At the HSE06 hybrid DFT level, H on Te's site in ZnTe in F-43m (charge +1, H relaxed off the site, like an interstitial beside a vacancy) shows an on-site IFC of H (softest axis) of 1.3 eV/Å², an on-site force constant of H along the intermediate principal axis of 1.9 eV/Å² and an on-site IFC of H (stiffest axis) of 4.5 eV/Å².